Q: What does DFT-HSE06 give for BaZnMnF<sub>7</sub> (space group P2<sub>1</sub>/c)?
A: The calculated least direct gap is 3.63 eV.

Task: estimate the r2SCAN+rVV10 result for BaSrZnSe<sub>3</sub> (space group Pnma).
Answer: hole mass (along c) 1.2 m_e, hole mass (along a) 1.2 m_e and hole mass (along b) 1.6 m_e

Q: What does DFT-r2SCAN give for Pd<sub>3</sub>PtBi<sub>4</sub> (space group Cm)?
A: The nearest neighbours (Pd–Pt) is 2.85 Å, the nearest neighbours (Pt–Bi) is 2.86 Å and the nearest neighbours (Pd–Bi) is 2.88 Å.

Q: What does r2SCAN+U give for BaCo<sub>2</sub>V<sub>2</sub>O<sub>8</sub> (space group R-3)?
A: The gap slope with pressure is -9.7 meV/GPa, the calculated gap slope with log volume is 0.63 eV, the calculated least direct gap slope with log volume is 0.56 eV, the log moment slope with log volume is 0.04 and the hydrostatic bulk modulus is 65.4 GPa.

Task: estimate the DFT-r2SCAN result for Y5InSn2 (space group I4/mcm).
Answer: width of hyperbolic range 0.00 eV and mean interband ε2 from 800 to 2500 nm 30

Q: What does r2SCAN+U give for W<sub>4</sub>O<sub>4</sub>(PO<sub>4</sub>)<sub>5</sub> (space group Cc)?
A: The mean Bader basin volume (W) is 9.2 Å³, the mean Bader basin volume (P) is 2.7 Å³ and the mean Bader basin volume (O) is 15.7 Å³.

Q: What does r2SCAN+U give for Ba<sub>2</sub>AmWO<sub>6</sub> (space group C2/m)?
A: The formation energy is -2.95 eV per atom.

Q: What does DFT-r2SCAN give for Bi<sub>4</sub>Nb<sub>2</sub>O<sub>11</sub> (space group P-1)?
A: The electrons per atom (filled shells, O 2p) is 4.9 and the band centre from the valence band top (filled shells, O 2p) is -2.64 eV.

Task: estimate the DFT-HSE06 result for Sr3Ac2UP6 (space group C2/m).
Answer: calculated band gap 1.32 eV

Task: estimate the r2SCAN+U result for LiPbVCl<sub>6</sub> (space group P312).
Answer: net magnetic moment 0.00 μB per atom

Task: estimate the DFT-r2SCAN result for La<sub>5</sub>Rh<sub>3</sub>Ga<sub>2</sub> (space group I2<sub>1</sub>3).
Answer: net magnetic moment 0.08 μB per atom

Task: estimate the DFT-r2SCAN result for Sc<sub>4</sub>Rh<sub>2</sub>PdIn (space group R-3m).
Answer: plasma frequency 4.72 eV, rms Fermi velocity 5.38 ×10⁵ m/s, resistivity times mean free path 12.5 ×10⁻¹⁶ Ω m², lowest plasma frequency 4.39 eV, highest plasma frequency 4.88 eV and resistivity times mean free path along best axis 11.7 ×10⁻¹⁶ Ω m²

Task: estimate the r2SCAN+U result for HTT La<sub>2</sub>NiO<sub>4</sub>.
Answer: quadrupole coupling size (Ni) 42.0 MHz and highest NQR line (Ni) 21.0 MHz

Task: estimate the DFT-HSE06 result for NdSm<sub>3</sub>Cu<sub>2</sub>O<sub>8</sub> (space group P4mm) (remark: 4f moments left out).
Answer: sizes of the largest moments within atomic spheres (Cu) 0.66 μB

Task: estimate the r2SCAN+rVV10 result for BSF (space group Amm2).
Answer: elastic constant (C44) 2.6 GPa, elastic constant (C55) 8.2 GPa and elastic constant (C66) 2.8 GPa

Task: estimate the DFT-r2SCAN result for MgIrPtGa (space group F-43m).
Answer: absorption of a small sphere in water (400 to 700 nm) 19 μm²/μm³ and absorption of a small sphere in water (700 to 1350 nm) 5.9 μm²/μm³

Q: What does DFT-r2SCAN give for Sc<sub>5</sub>Sn<sub>3</sub>S (space group P6<sub>3</sub>/mcm)?
A: The mean interband ε2 from 800 to 2500 nm is 26.

Q: What does DFT-HSE06 give for KAsSeO<sub>6</sub> (space group P312)?
A: The calculated band gap is 4.84 eV.

Task: estimate the DFT-r2SCAN result for Pd2ZnIn4 (space group R-3m) (remark: metallic, and in good metals electrons carry most of the heat).
Answer: bulk over shear modulus 4.35, longitudinal sound speed 3.43 km/s, transverse sound speed 1.44 km/s, mean sound speed 1.63 km/s, Debye temperature 175 K and minimum lattice thermal conductivity 0.46 W/(m K)

Task: estimate the DFT-r2SCAN result for Tb<sub>4</sub>RhCd (space group F-43m).
Answer: bulk modulus 63 GPa

Task: estimate the r2SCAN+rVV10 result for Ba<sub>6</sub>ZrS<sub>8</sub> (space group Fm-3m).
Answer: bulk over shear modulus 1.75, longitudinal sound speed 4.47 km/s, transverse sound speed 2.55 km/s, mean sound speed 2.83 km/s, Debye temperature 264 K and minimum lattice thermal conductivity 0.52 W/(m K)

Task: estimate the DFT-r2SCAN result for witherite (BaCO<sub>3</sub>).
Answer: electron density of states mass 0.93 m_e, effective density of conduction states at 300 K 2.3e+19 per cm³, distance to the next conduction band 0.65 eV, hole mass 3.6 m_e, hole density of states mass 6.7 m_e and effective density of valence states at 300 K 4.3e+20 per cm³

Task: estimate the r2SCAN+rVV10 result for Ba<sub>3</sub>Hf<sub>2</sub>Se<sub>7</sub> (space group Cmmm).
Answer: electron mass (along c) 0.16 m_e and electron mass (along a) 0.18 m_e

Task: estimate the DFT-r2SCAN result for Ti<sub>2</sub>Pt<sub>4</sub>Cu<sub>3</sub> (space group C2/m).
Answer: states at the Fermi level per eV per atom of its element (Ti 3d) 0.88, states at the Fermi level per eV per atom of its element (Pt 5d) 0.26 and states at the Fermi level per eV per atom of its element (Cu 3d) 0.12

Task: estimate the DFT-r2SCAN result for Mg<sub>4</sub>ZrTa<sub>3</sub>N<sub>8</sub> (space group R-3m).
Answer: quadrupole coupling size (Ta) 430 MHz and highest NQR line (Ta) 85.9 MHz

Task: estimate the DFT-r2SCAN result for BaPt3In2 (space group P6/mmm).
Answer: quadrupole coupling size (In) 246 MHz and highest NQR line (In) 41.0 MHz

Q: What does DFT-r2SCAN give for Na<sub>2</sub>Li<sub>2</sub>IrO<sub>4</sub> (space group C2/m)?
A: The magnetisation is 0.12 T.

Q: What does DFT-r2SCAN give for RuRh<sub>8</sub> (space group I4/mmm)?
A: The nearest neighbours (Rh–Rh) is 2.64 Å and the nearest neighbours (Ru–Rh) is 2.66 Å.

Task: estimate the DFT-r2SCAN result for Yb<sub>2</sub>AlSi<sub>2</sub> (space group P4/mbm).
Answer: reflectance (450 nm) 50 %, reflectance (550 nm) 43 %, reflectance (633 nm) 45 % and reflectance (650 nm) 46 %

Q: What does DFT-r2SCAN give for Bi<sub>3</sub>TiNbO<sub>9</sub> (space group P2<sub>1</sub>)?
A: The quadrupole coupling size (Nb) is 38.4 MHz and the highest NQR line (Nb) is 6.32 MHz.

Q: What does DFT-r2SCAN give for YThAl<sub>6</sub> (space group P-6m2)?
A: The resistivity times mean free path along worst axis is 60.0 ×10⁻¹⁶ Ω m².

Q: What does DFT-r2SCAN give for Ce<sub>3</sub>Mn<sub>2</sub>P<sub>2</sub>N<sub>3</sub> (space group I4/mmm)?
A: The volume is 14.9 Å³ per atom.